Relaxed structures from a DFT study of the ligand transfer F* + AlCl(CH3)2 → CH3* + AlFCl(CH3), which hands CH3 to a top Al atom (originally bonded to 6 F; already with 2 CH3 in place of as many F) on α-AlF3(01-12) at its sixfold site

They can include metastable forms and reference structures, such as a clean host or a free molecule. Learned potentials proposed many of the starting structures, and made any amorphous part.

A slab (Al48C2F142H6), relaxed in r2SCAN+rVV10 with the first 56 atoms held:
198
Lattice="13.872 0 0 0.5614 13.8607 0 0 0 27.5" pbc="T T F"
F 6.68 0.451 6
F 13.616 0.451 6.001
F 3.353 3.916 6
F 10.285 3.914 6.001
F 6.958 7.379 6.001
F 13.898 7.383 6
F 3.633 10.847 6
F 10.57 10.849 6
F 1.965 0.369 7.363
F 8.901 0.369 7.363
F 3.991 1.794 7.396
F 10.927 1.794 7.397
F 5.574 3.834 7.363
F 12.509 3.834 7.362
F 0.663 5.26 7.395
F 7.6 5.259 7.396
F 2.246 7.3 7.363
F 9.181 7.299 7.362
F 4.272 8.725 7.396
F 11.207 8.725 7.395
F 5.854 10.765 7.363
F 12.791 10.765 7.363
F 0.944 12.19 7.396
F 7.88 12.19 7.396
Al 0.153 0.141 7.579
Al 7.089 0.141 7.579
Al 3.762 3.606 7.579
Al 10.697 3.606 7.58
Al 0.434 7.072 7.579
Al 7.37 7.071 7.579
Al 4.042 10.536 7.579
Al 10.978 10.537 7.579
Al 3.605 0.18 7.966
Al 10.541 0.18 7.967
Al 0.277 3.646 7.966
Al 7.214 3.645 7.967
Al 3.886 7.111 7.966
Al 10.822 7.111 7.965
Al 0.559 10.576 7.966
Al 7.494 10.576 7.966
F 6.93 1.913 8.076
F 13.866 1.913 8.076
F 2.002 3.298 8.083
F 8.938 3.297 8.086
F 3.603 5.378 8.076
F 10.539 5.378 8.075
F 5.611 6.763 8.085
F 12.546 6.763 8.082
F 7.211 8.843 8.075
F 14.147 8.843 8.077
F 2.283 10.227 8.084
F 9.219 10.228 8.083
F 3.883 12.308 8.076
F 10.819 12.308 8.077
F 5.891 13.693 8.084
F 12.827 13.693 8.084
F 4.141 3.342 9.423
F 11.071 3.364 9.433
F 0.807 6.799 9.424
F 7.748 6.81 9.427
F 4.427 10.271 9.42
F 11.348 10.251 9.428
F 1.111 13.727 9.415
F 8.013 13.749 9.43
F 3.307 0.609 9.619
F 10.232 0.585 9.616
F 6.903 4.08 9.613
F 13.832 4.072 9.612
F 3.571 7.536 9.616
F 10.517 7.503 9.631
F 7.183 11.002 9.612
F 14.115 11.001 9.612
F 12.405 0.587 10.838
F 2.416 10.994 10.849
F 11.507 12.387 10.848
F 5.466 0.617 10.918
F 0.68 2.011 10.873
F 7.6 2.03 10.897
F 2.126 4.067 10.86
F 9.07 4.081 10.908
F 4.27 5.489 10.884
F 5.731 7.543 10.888
F 12.665 7.51 10.895
F 0.948 8.936 10.868
F 7.879 8.952 10.867
F 9.35 10.99 10.905
F 4.561 12.421 10.889
F 11.198 5.464 10.992
Al 0.268 0.271 11.125
Al 3.874 3.75 11.137
Al 0.549 7.2 11.139
Al 7.485 7.222 11.141
Al 4.162 10.678 11.133
Al 11.108 10.675 11.149
Al 7.22 0.282 11.163
Al 10.815 3.711 11.168
Al 0.416 3.737 11.34
Al 7.345 3.762 11.34
Al 0.706 10.669 11.336
Al 7.629 10.683 11.342
Al 10.696 0.249 11.37
Al 3.749 0.29 11.358
Al 4.019 7.217 11.353
Al 10.954 7.21 11.381
F 10.418 2.022 11.578
F 3.489 2.053 11.621
F 5.589 3.439 11.611
F 12.543 3.399 11.605
F 7.089 5.53 11.605
F 14.042 5.5 11.618
F 2.266 6.889 11.617
F 9.198 6.904 11.634
F 3.767 8.98 11.614
F 10.718 8.976 11.637
F 12.83 10.333 11.603
F 5.872 10.354 11.609
F 7.364 12.439 11.601
F 14.335 12.429 11.613
F 2.554 13.822 11.616
F 9.483 13.793 11.591
F 13.806 0.743 12.859
F 6.982 0.755 12.921
F 3.531 4.219 12.872
F 7.183 7.7 12.887
F 14.104 7.671 12.877
F 3.843 11.15 12.871
F 10.828 11.159 12.902
F 11.033 0.005 13.035
F 10.527 4.023 12.961
F 1.161 10.374 13.037
F 4.165 0.037 13.08
F 0.822 3.463 13.058
F 7.732 3.539 13.053
F 4.405 6.936 13.076
F 11.334 6.967 13.12
F 7.996 10.36 13.055
F 13.002 10.999 14.238
F 8.008 12.538 14.205
F 2.132 0.67 14.31
F 5.676 4.218 14.341
F 12.644 4.004 14.352
F 0.893 5.602 14.408
F 7.851 5.656 14.43
F 2.378 7.548 14.421
F 4.499 9.081 14.376
F 1.27 12.538 14.353
Al 0.413 0.411 14.476
H 9.504 0.359 14.532
F 4.255 2.186 14.464
Al 3.952 3.922 14.521
Al 0.638 7.345 14.524
Al 7.586 7.397 14.54
F 9.336 7.573 14.469
Al 4.234 10.82 14.52
Al 11.273 10.839 14.547
F 5.974 11.005 14.472
Al 7.209 0.417 14.629
Al 10.912 3.806 14.639
F 11.477 9.093 14.55
Al 3.837 0.421 14.911
Al 0.527 3.849 14.887
Al 7.412 3.915 14.86
Al 4.146 7.35 14.913
Al 0.839 10.795 14.852
Al 7.775 10.849 14.858
F 6.976 2.162 14.985
Al 11.092 7.309 14.964
F 9.591 10.634 15.036
F 0.279 2.042 15.116
F 2.33 3.593 15.111
F 9.215 3.553 15.087
F 12.894 7.027 15.131
F 5.954 7.086 15.113
F 0.526 8.998 15.116
F 2.621 10.492 15.129
F 4.092 12.473 15.106
F 5.598 0.09 15.198
F 12.726 0.053 15.188
F 11.22 2.132 15.157
F 10.815 5.478 15.163
F 3.827 5.557 15.162
F 7.501 9.046 15.163
C 8.994 0.446 15.504
F 11.393 12.315 15.5
Al 11.101 0.306 15.894
H 9.045 1.395 16.023
H 9.489 13.414 16.122
F 14.315 11.257 16.405
F 7.576 11.371 16.433
F 3.432 0.812 16.478
F 7.13 4.276 16.463
F 14.04 4.252 16.463
F 3.856 7.798 16.489
F 10.792 7.653 16.561
C 11.42 0.502 17.776
H 12.137 1.305 17.975
H 12.416 13.446 18.184
H 10.523 0.722 18.359

A slab (Al49C4ClF142H12), relaxed in r2SCAN+rVV10 with the first 56 atoms held:
208
Lattice="13.872 0 0 0.5614 13.8607 0 0 0 27.5" pbc="T T F"
F 6.68 0.451 6
F 13.616 0.451 6.001
F 3.353 3.916 6
F 10.285 3.914 6.001
F 6.958 7.379 6.001
F 13.898 7.383 6
F 3.633 10.847 6
F 10.57 10.849 6
F 1.965 0.369 7.363
F 8.901 0.369 7.363
F 3.991 1.794 7.396
F 10.927 1.794 7.397
F 5.574 3.834 7.363
F 12.509 3.834 7.362
F 0.663 5.26 7.395
F 7.6 5.259 7.396
F 2.246 7.3 7.363
F 9.181 7.299 7.362
F 4.272 8.725 7.396
F 11.207 8.725 7.395
F 5.854 10.765 7.363
F 12.791 10.765 7.363
F 0.944 12.19 7.396
F 7.88 12.19 7.396
Al 0.153 0.141 7.579
Al 7.089 0.141 7.579
Al 3.762 3.606 7.579
Al 10.697 3.606 7.58
Al 0.434 7.072 7.579
Al 7.37 7.071 7.579
Al 4.042 10.536 7.579
Al 10.978 10.537 7.579
Al 3.605 0.18 7.966
Al 10.541 0.18 7.967
Al 0.277 3.646 7.966
Al 7.214 3.645 7.967
Al 3.886 7.111 7.966
Al 10.822 7.111 7.965
Al 0.559 10.576 7.966
Al 7.494 10.576 7.966
F 6.93 1.913 8.076
F 13.866 1.913 8.076
F 2.002 3.298 8.083
F 8.938 3.297 8.086
F 3.603 5.378 8.076
F 10.539 5.378 8.075
F 5.611 6.763 8.085
F 12.546 6.763 8.082
F 7.211 8.843 8.075
F 14.147 8.843 8.077
F 2.283 10.227 8.084
F 9.219 10.228 8.083
F 3.883 12.308 8.076
F 10.819 12.308 8.077
F 5.891 13.693 8.084
F 12.827 13.693 8.084
F 4.142 3.34 9.417
F 11.071 3.364 9.432
F 0.804 6.8 9.423
F 7.749 6.803 9.423
F 11.354 10.252 9.422
F 1.109 13.729 9.415
F 8.016 13.743 9.429
F 4.41 10.294 9.462
F 3.308 0.59 9.622
F 10.229 0.587 9.615
F 6.901 4.08 9.612
F 13.826 4.074 9.61
F 3.57 7.531 9.616
F 10.513 7.505 9.629
F 7.173 11.02 9.601
F 14.132 11.004 9.614
F 12.4 0.594 10.835
F 2.121 4.071 10.85
F 7.891 8.949 10.84
F 5.47 0.61 10.91
F 0.675 2.016 10.869
F 7.598 2.028 10.896
F 9.067 4.082 10.904
F 4.272 5.485 10.877
F 5.733 7.536 10.882
F 12.66 7.514 10.893
F 0.945 8.939 10.868
F 2.425 11.002 10.92
F 9.354 10.996 10.868
F 11.506 12.392 10.85
F 11.193 5.469 10.992
F 4.563 12.414 10.958
Al 0.265 0.275 11.124
Al 3.87 3.749 11.127
Al 0.548 7.204 11.138
Al 7.482 7.221 11.134
Al 11.108 10.679 11.139
Al 7.219 0.279 11.157
Al 10.813 3.716 11.165
Al 4.169 10.67 11.225
Al 0.413 3.742 11.337
Al 7.342 3.762 11.336
Al 0.707 10.674 11.341
Al 7.635 10.68 11.304
Al 3.747 0.289 11.36
Al 10.695 0.255 11.369
Al 4.018 7.211 11.355
Al 10.951 7.216 11.378
F 10.414 2.027 11.579
F 3.484 2.056 11.6
F 5.587 3.438 11.606
F 12.538 3.403 11.605
F 7.092 5.53 11.608
F 14.034 5.504 11.614
F 2.262 6.881 11.616
F 9.194 6.909 11.636
F 3.769 8.958 11.629
F 10.71 8.983 11.632
F 5.905 10.33 11.611
F 12.822 10.339 11.596
F 7.379 12.432 11.611
F 14.322 12.437 11.611
F 2.548 13.832 11.621
F 9.482 13.795 11.59
F 6.988 0.744 12.924
F 13.791 0.758 12.852
F 3.522 4.21 12.859
F 7.181 7.719 12.88
F 14.092 7.669 12.874
F 10.799 11.162 12.897
F 11.021 0.013 13.039
F 7.732 3.529 13.047
F 10.521 4.034 12.958
F 8.068 10.348 13.009
F 1.122 10.372 13.038
F 3.926 11.061 12.984
F 4.185 0.091 13.073
F 0.814 3.473 13.057
F 4.414 6.914 13.075
F 11.32 6.978 13.122
F 12.987 11.027 14.223
F 2.124 0.724 14.29
F 5.676 4.231 14.321
F 8.05 12.538 14.26
F 1.266 12.56 14.346
F 12.638 4.025 14.353
F 0.893 5.612 14.42
F 7.858 5.658 14.391
F 2.371 7.567 14.396
F 4.533 9.041 14.401
F 6.049 11.042 14.401
Al 0.415 0.426 14.463
H 9.508 0.39 14.545
F 4.274 2.196 14.466
Al 3.948 3.921 14.505
Al 0.635 7.358 14.522
Al 7.574 7.39 14.528
F 9.323 7.585 14.483
F 11.462 9.11 14.548
Al 11.272 10.855 14.534
Al 7.207 0.449 14.631
Al 10.91 3.823 14.635
Al 4.29 10.787 14.749
Al 7.792 10.822 14.738
Al 7.408 3.93 14.845
Al 0.832 10.806 14.84
Al 3.829 0.434 14.885
Al 0.527 3.858 14.886
Al 4.137 7.343 14.907
F 6.961 2.183 14.989
Al 11.089 7.32 14.963
F 4.061 12.534 15.015
F 0.257 2.053 15.115
F 2.326 3.583 15.101
F 9.212 3.559 15.082
F 3.816 5.546 15.133
F 12.884 7.03 15.126
F 5.966 7.075 15.136
F 0.492 9.004 15.117
F 7.499 9.063 15.143
F 2.571 10.48 15.087
F 9.577 10.64 15.054
F 5.607 0.083 15.197
F 12.723 0.061 15.176
F 11.222 2.147 15.155
F 10.801 5.491 15.169
C 8.985 0.486 15.511
F 11.363 12.334 15.486
Al 11.111 0.329 15.874
H 9.055 1.435 16.027
H 9.515 13.463 16.14
F 7.136 4.313 16.445
F 7.603 11.309 16.43
F 14.272 11.276 16.386
F 3.445 0.826 16.462
F 14.036 4.248 16.466
F 3.799 7.672 16.501
F 10.784 7.677 16.56
Cl 4.718 10.5 17.026
C 11.411 0.495 17.763
H 5.743 13.729 17.87
H 12.035 1.364 17.99
Al 6.63 11.303 17.98
H 12.509 13.478 18.135
H 10.498 0.594 18.355
H 7.438 13.693 18.37
H 7.782 9.066 18.455
C 6.475 13.176 18.463
C 7.337 9.861 19.062
H 6.178 13.285 19.51
H 6.556 9.392 19.667
H 8.111 10.206 19.753

A slab (Al49C4ClF142H12), relaxed in r2SCAN+rVV10 with the first 56 atoms held:
208
Lattice="13.872 0 0 0.5614 13.8607 0 0 0 27.5" pbc="T T F"
F 6.68 0.451 6
F 13.616 0.451 6.001
F 3.353 3.916 6
F 10.285 3.914 6.001
F 6.958 7.379 6.001
F 13.898 7.383 6
F 3.633 10.847 6
F 10.57 10.849 6
F 1.965 0.369 7.363
F 8.901 0.369 7.363
F 3.991 1.794 7.396
F 10.927 1.794 7.397
F 5.574 3.834 7.363
F 12.509 3.834 7.362
F 0.663 5.26 7.395
F 7.6 5.259 7.396
F 2.246 7.3 7.363
F 9.181 7.299 7.362
F 4.272 8.725 7.396
F 11.207 8.725 7.395
F 5.854 10.765 7.363
F 12.791 10.765 7.363
F 0.944 12.19 7.396
F 7.88 12.19 7.396
Al 0.153 0.141 7.579
Al 7.089 0.141 7.579
Al 3.762 3.606 7.579
Al 10.697 3.606 7.58
Al 0.434 7.072 7.579
Al 7.37 7.071 7.579
Al 4.042 10.536 7.579
Al 10.978 10.537 7.579
Al 3.605 0.18 7.966
Al 10.541 0.18 7.967
Al 0.277 3.646 7.966
Al 7.214 3.645 7.967
Al 3.886 7.111 7.966
Al 10.822 7.111 7.965
Al 0.559 10.576 7.966
Al 7.494 10.576 7.966
F 6.93 1.913 8.076
F 13.866 1.913 8.076
F 2.002 3.298 8.083
F 8.938 3.297 8.086
F 3.603 5.378 8.076
F 10.539 5.378 8.075
F 5.611 6.763 8.085
F 12.546 6.763 8.082
F 7.211 8.843 8.075
F 14.147 8.843 8.077
F 2.283 10.227 8.084
F 9.219 10.228 8.083
F 3.883 12.308 8.076
F 10.819 12.308 8.077
F 5.891 13.693 8.084
F 12.827 13.693 8.084
F 4.13 3.344 9.423
F 0.811 6.796 9.421
F 7.744 6.811 9.424
F 11.347 10.248 9.416
F 4.427 10.271 9.42
F 1.115 13.729 9.417
F 8.01 13.752 9.435
F 11.047 3.38 9.47
F 3.314 0.613 9.62
F 10.234 0.581 9.616
F 6.922 4.091 9.608
F 13.861 4.064 9.62
F 3.564 7.54 9.613
F 10.502 7.491 9.625
F 7.177 11.002 9.612
F 14.114 11.001 9.61
F 12.413 0.583 10.838
F 2.413 10.994 10.847
F 11.507 12.38 10.824
F 5.472 0.624 10.93
F 0.707 2.009 10.891
F 7.607 2.034 10.905
F 2.135 4.077 10.915
F 4.267 5.492 10.88
F 5.723 7.547 10.878
F 12.662 7.51 10.864
F 0.944 8.933 10.868
F 7.868 8.953 10.877
F 9.34 10.995 10.895
F 4.564 12.423 10.883
F 9.073 4.077 11.013
F 11.192 5.457 11.036
Al 0.273 0.271 11.128
Al 3.877 3.749 11.138
Al 0.539 7.197 11.135
Al 7.476 7.224 11.137
Al 4.157 10.682 11.131
Al 11.103 10.675 11.134
Al 7.226 0.283 11.171
Al 10.832 3.696 11.247
Al 7.338 3.767 11.322
Al 4.01 7.222 11.346
Al 0.701 10.666 11.334
Al 7.623 10.686 11.344
Al 10.703 0.236 11.371
Al 3.752 0.29 11.356
Al 0.422 3.733 11.365
Al 10.948 7.213 11.362
F 10.418 1.995 11.59
F 3.488 2.054 11.628
F 5.586 3.428 11.574
F 12.569 3.369 11.6
F 7.072 5.532 11.594
F 14.034 5.5 11.619
F 2.26 6.889 11.614
F 9.186 6.908 11.63
F 3.762 8.984 11.614
F 10.701 8.983 11.598
F 12.824 10.33 11.598
F 5.866 10.357 11.611
F 7.358 12.443 11.609
F 14.337 12.426 11.614
F 2.561 13.814 11.616
F 9.483 13.783 11.592
F 13.816 0.741 12.862
F 6.997 0.771 12.94
F 3.634 4.227 12.896
F 7.148 7.664 12.891
F 14.09 7.657 12.875
F 10.814 11.149 12.882
F 3.839 11.159 12.869
F 10.662 3.939 13.044
F 1.161 10.36 13.033
F 11.607 13.799 13.024
F 4.175 0.026 13.077
F 0.794 3.489 13.103
F 7.572 3.572 13.063
F 4.397 6.945 13.07
F 11.359 7.048 13.078
F 7.981 10.348 13.057
F 13.005 11.007 14.222
F 8.008 12.528 14.192
F 2.151 0.687 14.299
F 1.32 12.527 14.325
F 4.297 2.189 14.42
F 2.356 7.579 14.395
F 9.295 7.626 14.388
F 4.498 9.09 14.373
Al 0.437 0.4 14.473
F 0.9 5.607 14.482
Al 0.611 7.346 14.529
Al 7.563 7.413 14.546
F 11.475 9.108 14.55
Al 4.227 10.831 14.519
Al 11.27 10.849 14.525
F 5.967 11.016 14.479
H 9.501 0.331 14.578
Al 7.211 0.396 14.645
Al 3.951 3.915 14.558
F 12.662 4.032 14.563
F 7.826 5.644 14.584
F 5.69 4.232 14.715
Al 10.927 3.781 14.841
Al 7.453 3.861 14.839
Al 0.838 10.797 14.838
Al 3.848 0.427 14.895
F 11.234 1.97 14.942
F 9.169 3.417 14.885
F 10.675 5.556 14.936
Al 11.057 7.321 14.901
Al 4.11 7.367 14.892
Al 7.773 10.851 14.858
F 6.946 2.158 15.047
Al 0.542 3.84 14.967
F 9.585 10.631 15.027
F 0.287 2.021 15.143
F 2.351 3.545 15.115
F 3.766 5.576 15.129
F 12.861 7.025 15.121
F 5.926 7.087 15.113
F 0.505 9 15.12
F 2.621 10.483 15.13
F 4.081 12.483 15.113
F 5.597 0.072 15.198
F 7.47 9.05 15.182
F 13.346 13.842 15.194
C 8.964 0.426 15.536
F 11.383 12.328 15.453
Al 11.14 0.319 15.822
H 9.079 1.366 16.062
H 9.508 13.401 16.166
F 14.324 11.267 16.391
F 7.579 11.377 16.433
F 3.468 0.868 16.457
F 10.724 7.636 16.504
F 3.833 7.792 16.478
F 7.54 4.13 16.591
F 0.347 4.215 16.577
Cl 10.81 3.821 17.19
C 11.452 0.434 17.715
H 9.062 6.745 17.832
H 12.245 1.152 17.941
Al 8.669 4.226 18.048
H 12.35 13.321 18.084
H 10.581 0.728 18.303
H 8.227 1.722 18.427
C 8.566 6.088 18.552
H 7.525 6.411 18.658
C 8.237 2.622 19.049
H 7.246 2.698 19.506
H 9.053 6.277 19.512
H 8.949 2.437 19.857

A slab (Al49C4ClF142H12), relaxed in r2SCAN+rVV10 with the first 56 atoms held:
208
Lattice="13.872 0 0 0.5614 13.8607 0 0 0 27.5" pbc="T T F"
F 6.68 0.451 6
F 13.616 0.451 6.001
F 3.353 3.916 6
F 10.285 3.914 6.001
F 6.958 7.379 6.001
F 13.898 7.383 6
F 3.633 10.847 6
F 10.57 10.849 6
F 1.965 0.369 7.363
F 8.901 0.369 7.363
F 3.991 1.794 7.396
F 10.927 1.794 7.397
F 5.574 3.834 7.363
F 12.509 3.834 7.362
F 0.663 5.26 7.395
F 7.6 5.259 7.396
F 2.246 7.3 7.363
F 9.181 7.299 7.362
F 4.272 8.725 7.396
F 11.207 8.725 7.395
F 5.854 10.765 7.363
F 12.791 10.765 7.363
F 0.944 12.19 7.396
F 7.88 12.19 7.396
Al 0.153 0.141 7.579
Al 7.089 0.141 7.579
Al 3.762 3.606 7.579
Al 10.697 3.606 7.58
Al 0.434 7.072 7.579
Al 7.37 7.071 7.579
Al 4.042 10.536 7.579
Al 10.978 10.537 7.579
Al 3.605 0.18 7.966
Al 10.541 0.18 7.967
Al 0.277 3.646 7.966
Al 7.214 3.645 7.967
Al 3.886 7.111 7.966
Al 10.822 7.111 7.965
Al 0.559 10.576 7.966
Al 7.494 10.576 7.966
F 6.93 1.913 8.076
F 13.866 1.913 8.076
F 2.002 3.298 8.083
F 8.938 3.297 8.086
F 3.603 5.378 8.076
F 10.539 5.378 8.075
F 5.611 6.763 8.085
F 12.546 6.763 8.082
F 7.211 8.843 8.075
F 14.147 8.843 8.077
F 2.283 10.227 8.084
F 9.219 10.228 8.083
F 3.883 12.308 8.076
F 10.819 12.308 8.077
F 5.891 13.693 8.084
F 12.827 13.693 8.084
F 4.131 3.344 9.423
F 0.811 6.796 9.421
F 7.744 6.812 9.424
F 11.347 10.248 9.416
F 4.426 10.271 9.42
F 1.116 13.73 9.417
F 8.01 13.753 9.435
F 11.047 3.382 9.47
F 3.313 0.614 9.62
F 10.233 0.578 9.615
F 6.923 4.091 9.609
F 13.862 4.064 9.62
F 3.563 7.54 9.613
F 10.502 7.488 9.625
F 7.176 11.003 9.612
F 14.113 11.001 9.61
F 12.413 0.583 10.837
F 2.413 10.994 10.846
F 11.508 12.379 10.825
F 5.472 0.625 10.93
F 0.707 2.009 10.892
F 7.608 2.035 10.905
F 2.136 4.077 10.915
F 4.268 5.493 10.881
F 5.722 7.547 10.877
F 12.661 7.51 10.862
F 0.943 8.933 10.868
F 7.867 8.954 10.876
F 9.339 10.997 10.895
F 4.564 12.423 10.883
F 9.075 4.077 11.016
F 11.191 5.456 11.047
Al 0.273 0.271 11.129
Al 3.878 3.75 11.138
Al 0.539 7.197 11.135
Al 7.476 7.225 11.136
Al 4.157 10.683 11.131
Al 11.102 10.675 11.133
Al 7.226 0.284 11.171
Al 10.832 3.693 11.249
Al 7.339 3.767 11.324
Al 4.009 7.223 11.346
Al 0.701 10.666 11.333
Al 7.622 10.688 11.343
Al 10.703 0.235 11.371
Al 3.752 0.291 11.357
Al 0.423 3.734 11.365
Al 10.948 7.213 11.363
F 10.416 1.993 11.584
F 3.489 2.055 11.629
F 5.588 3.429 11.576
F 12.57 3.368 11.6
F 7.073 5.533 11.595
F 14.034 5.5 11.619
F 2.26 6.89 11.615
F 9.186 6.909 11.631
F 3.761 8.985 11.613
F 10.698 8.984 11.595
F 12.824 10.329 11.596
F 5.865 10.359 11.611
F 7.357 12.444 11.608
F 14.337 12.426 11.614
F 2.561 13.815 11.618
F 9.482 13.782 11.594
F 13.814 0.742 12.864
F 6.996 0.776 12.939
F 3.636 4.228 12.896
F 7.144 7.667 12.889
F 14.089 7.658 12.875
F 10.814 11.145 12.882
F 3.837 11.16 12.869
F 10.661 3.916 13.049
F 1.161 10.361 13.032
F 11.61 13.801 13.023
F 4.173 0.027 13.078
F 0.797 3.49 13.102
F 7.577 3.573 13.067
F 4.395 6.947 13.07
F 11.364 7.062 13.077
F 7.979 10.349 13.057
F 13.002 11.002 14.216
F 8.003 12.531 14.188
F 2.149 0.685 14.306
F 1.311 12.529 14.325
F 4.296 2.19 14.419
F 2.353 7.58 14.4
F 9.293 7.633 14.378
F 4.493 9.091 14.374
Al 0.433 0.403 14.476
F 0.898 5.608 14.478
Al 0.608 7.346 14.53
Al 7.562 7.416 14.542
Al 4.224 10.833 14.519
Al 11.268 10.846 14.525
F 5.963 11.016 14.478
H 9.509 0.334 14.573
Al 7.212 0.4 14.642
Al 3.952 3.916 14.559
F 12.663 4.029 14.56
F 7.828 5.648 14.582
F 11.471 9.107 14.57
F 5.692 4.233 14.718
Al 10.929 3.78 14.847
Al 7.456 3.865 14.843
Al 0.834 10.798 14.837
Al 3.849 0.428 14.896
F 9.171 3.415 14.9
F 10.671 5.556 14.906
Al 11.051 7.318 14.901
Al 4.109 7.368 14.892
Al 7.769 10.854 14.856
F 11.237 1.97 14.991
Al 0.543 3.842 14.966
F 9.582 10.636 15.025
F 0.289 2.025 15.144
F 6.95 2.161 15.054
F 2.352 3.548 15.116
F 3.767 5.577 15.129
F 12.857 7.026 15.125
F 5.926 7.089 15.111
F 0.502 9.001 15.12
F 2.617 10.487 15.131
F 4.08 12.485 15.115
F 5.599 0.075 15.196
F 7.469 9.053 15.182
F 13.345 13.853 15.212
C 8.966 0.421 15.528
F 11.388 12.32 15.457
Al 11.135 0.302 15.847
H 9.079 1.356 16.065
H 9.502 13.39 16.15
F 14.317 11.27 16.388
F 7.574 11.384 16.43
F 3.478 0.868 16.461
F 10.7 7.608 16.505
F 3.836 7.791 16.48
F 7.544 4.148 16.595
F 0.347 4.222 16.574
Cl 10.831 3.896 17.19
C 11.369 0.331 17.757
H 8.975 6.731 17.904
H 12.88 13.72 18.025
Al 8.676 4.2 18.053
H 11.364 1.33 18.192
H 8.373 1.658 18.343
H 11.144 13.619 18.257
C 8.562 6.036 18.641
H 7.529 6.33 18.853
C 8.284 2.542 18.981
H 7.265 2.542 19.379
H 9.134 6.201 19.558
H 8.958 2.38 19.826
